Computed values

MgLaIrGe2 (I-4m2), uniaxial strain ∥ [001]: +1.2% | DFT-HSE06 | electronic density of states near the Fermi level (within about 0.2 eV) 0.309 states/eV per atom | E(ε) − E(0) 1.381 meV atom⁻¹ | uniaxial normal stress (compression negative) 1.811 GPa
ordered Cs0.25Rb0.25Li0.5Br (Imm2), under +2.4% shear between [100] and [010] | DFT-HSE06 | calculated energy gap 5.31 eV
SrZn4Ge3 (P4/mmm) | DFT-HSE06 | atomic volume 19.7 Å^3/atom
Ni7Au2 (P-31m) | DFT-r2SCAN | net magnetization 0.52 Bohr magnetons per atom